revTPSS predicts that Mg₂TeS (Cm) has a formation energy referenced to the P63mc phases of MgTe and MgS of 50.21 meV/atom. TPSS predicts that Mg₃TeS₂ (Cmc2₁) (remark: doubtful: it includes the strain energy of another functional's geometry) has a formation energy referenced to the P63mc phases of MgTe and MgS of 17.15 meV/atom.